{"formula": "N at the coincidence interface of Cu(111) with Ti(0001)", "case": "one solute atom per 0.66 nm², matched at 4:3 surface cells, rotated by 30°, Ti strained by -0.6% and -0.6%", "xc": "DFT (r2SCAN)", "remark": "not checked against measurements; an idealized interface, with no sites tried inside the Ti; a lower, rearranged form isn't counted; the conductor would break within itself first", "fracture-surface segregation energy of an interstitial solute relative to bulk Cu, solute on the Cu side (negative if bound) [eV]": -0.66}
{"formula": "O solute atom at a CSL interface of Cu(111) and Mo(110)", "case": "one solute atom per 1.11 nm², matched at 10:8 surface cells, rotated by 5.3°, Mo strained by 0.3% and -1.7%", "xc": "DFT (r2SCAN)", "remark": "not checked against measurements; an idealized interface, with no sites tried inside the Mo; the conductor would break within itself first", "fracture-surface segregation energy of an interstitial solute relative to bulk Cu, solute on the Cu side (negative if bound) [eV]": -1.89}